{"compound": "Sn4Se5S3", "space_group": "Pm", "method": "rVV10", "remark": "doubtful", "hole eff. mass (directional harmonic avg.) [mₑ]": 0.860}
{"compound": "NaAgIn2Se4", "space_group": "#39", "method": "r2SCAN", "hole eff. mass (directional harmonic avg.) [mₑ]": 1.131}
{"compound": "C4H12Br6O4Ta2", "space_group": "#2", "system": "(001) biaxial strain, ε_∥ = -4.5%, ε_⊥ = 0", "method": "r2SCAN+D3(BJ)", "hole eff. mass (directional harmonic avg.) [mₑ]": 2.785, "strain energy E_s [meV/atom]": 6.818, "average in-plane normal stress (+ tensile, − compressive) [GPa]": -1.976}
{"compound": "Sc2VAsO8", "space_group": "I-4", "method": "PBEsol", "remark": "doubtful", "hole eff. mass (directional harmonic avg.) [mₑ]": 2.367}
{"compound": "XeC2O4F2", "space_group": "#12", "method": "r2SCAN+D3(BJ)", "remark": "doubtful", "hole eff. mass (directional harmonic avg.) [mₑ]": 6.764}
{"compound": "Ba2SbTaO6", "space_group": "R-3", "system": "at 6 GPa", "method": "PBEsol", "remark": "doubtful", "hole eff. mass (directional harmonic avg.) [mₑ]": 0.331}
{"compound": "Ge2S3Se", "space_group": "Pm", "method": "N12", "remark": "doubtful: the gap is so narrow that the bands may be inverted", "hole eff. mass (directional harmonic avg.) [mₑ]": 0.537}
{"compound": "SrHOF", "space_group": "#186", "method": "PBEsol", "remark": "doubtful", "hole eff. mass (directional harmonic avg.) [mₑ]": 6.436}
{"compound": "PbF4", "space_group": "C2/c", "method": "LDA", "remark": "doubtful", "hole eff. mass (directional harmonic avg.) [mₑ]": 2.643}
{"compound": "C4H4TlI3N2", "space_group": "#2", "system": "uniaxial strain ε = +1.5% along [010]", "method": "r2SCAN+D3(BJ)", "remark": "doubtful", "hole eff. mass (directional harmonic avg.) [mₑ]": 2.861}
{"compound": "SiSe2", "space_group": "#72", "method": "r2SCAN+D3(BJ)", "remark": "doubtful: it relaxed to a cell whose proportions differ from the given one's by over 8%", "hole eff. mass (directional harmonic avg.) [mₑ]": 1.301}
{"compound": "C6Cl4S4", "space_group": "#14", "method": "LDA", "hole eff. mass (directional harmonic avg.) [mₑ]": 3.220}
{"compound": "I2Br", "space_group": "#5", "system": "uniaxial strain ε = -1% along [100]", "method": "rev-vdW-DF2", "hole eff. mass (directional harmonic avg.) [mₑ]": 0.811, "strain energy E_s [meV/atom]": 0.167, "uniaxial normal stress (compression negative) [GPa]": -0.089}
{"compound": "C10H6Cl2N2S2", "space_group": "#2", "system": "at p = 3 GPa", "method": "PBEsol+D3(BJ)", "hole eff. mass (directional harmonic avg.) [mₑ]": 3.210}
{"compound": "Rb2SCl4Br2", "space_group": "#139", "method": "PBEsol", "hole eff. mass (directional harmonic avg.) [mₑ]": 1.467}
{"compound": "C14H24Si2", "space_group": "#12", "system": "at p = 0.5 GPa", "method": "r2SCAN+D3(BJ)", "remark": "doubtful", "hole eff. mass (directional harmonic avg.) [mₑ]": 2.545}